When a single N adatom on Al(110) is calculated with r²SCAN+rVV10, the distance to the nearest Al atom (at its lowest site) is 1.90 Å, the height above the clean surface's outermost atom (at its lowest site) is -0.25 Å, the Bader charge (at its lowest site) is -2.62 e and the magnitude of its Hirshfeld spin moment (at its lowest site) is 0.00 μB.